According to QSGW, trigonal cadmium metaarsenate (CdAs2O6) (P-31m, no. 162) has a calculated Eg^dir of 6.137 eV.
According to r²SCAN, tetragonal Ba2IrNZn (P4/mmm, no. 123) (under uniaxial strain of +1% in the [110] direction) has a unit-cell edge length a of 5.816 Å, a lattice constant c of 3.768 Å, a ρ of 7.119 g/cm³, a mean NN distance of 2.610 Å, a distance from barium to the closest atom in its first coordination shell of 2.908 Å and a maximum distance from Ba to its first-shell neighbors of 2.908 Å.
At the r²SCAN level, Sn6Si3Ge (R3m) (-0.5% uniaxial strain along [11-20]) shows an atomic volume of 29.0 Å³ per atom.
According to sX-LDA, orthorhombic BiNaO6Zr2 (Imm2, no. 44) has a calculated E_gap of 3.96 eV.